{"compound": "Nb2O8RuV", "space_group": "Immm", "method": "PBEsol", "remark": "doubtful", "net spin moment [μ_B/atom]": 0.04}
{"compound": "Sc2VIr5C2", "space_group": "P4/mbm", "method": "PBE", "net spin moment [μ_B/atom]": 0.00}
{"compound": "FeZnTe2", "space_group": "P-4m2", "system": "+3.6% uniaxial strain along [110]", "method": "r²SCAN+rVV10", "net spin moment [μ_B/atom]": 0.00}
{"compound": "Mn6NaO13Ti2", "space_group": "R-3", "method": "PBE+U", "net spin moment [μ_B/atom]": 1.14}